Calculated properties

1. BaAl<sub>2</sub>Sn<sub>2</sub>(1 0 0) [P4/nmm], t<sub>film</sub> = 5.1 Å: r2SCAN+SOC surface energy per unit area 0.53 J/m^2
2. Mg<sub>6</sub>RhBi<sub>2</sub>(10-10) [P-62m], t<sub>film</sub> = 21.1 Å: r2SCAN meta-GGA surface energy per unit area 0.44 J/m^2